hexagonal Hf2ScB6 (P6/mmm) | r2SCAN+D3(BJ)-ATM | density of states within about 0.2 eV of the Fermi energy: 0.152 states/eV per atom
tetragonal MoW2Ta3 (P4/mmm) | EAM (force field) | B_0: 234 GPa
rhombohedral BiRbSeTe (R3m) | GGA-PBEsol (remark: without LO-TO splitting) | highest optical phonon frequency at Γ: 143 cm^-1
tetragonal TaMoO4 (P-42_1m) | vdW-DF2 | formation energy: -2.65 eV/atom
cubic AlZnHgSc (F-43m) | HSE | formation energy: -0.24 eV/atom
orthorhombic Ga3Sr2Ge (Pmm2), on the lattice of Sr2Al3Ge | GGA-PBEsol | density of states within about 0.2 eV of the Fermi energy: 0.349 states/eV per atom | directionally averaged bare plasma frequency: 3.249 eV | ρ × λ (directional average): 26.60 10⁻¹⁶ Ω m²
trigonal Sn2GeSi5 (P3m1) | r²SCAN | cell parameter a: 4.051 Å | cell length c: 13.44 Å | density: 3.916 g/cc | ⟨d_NN⟩: 2.454 Å
Ba3Sc2ZrO9 (P-3m1), +4.5% biaxial strain in the (11-20) plane, other dimensions held | GGA-PBEsol (remark: without LO-TO splitting) | highest optical phonon frequency at Γ: 620 cm^-1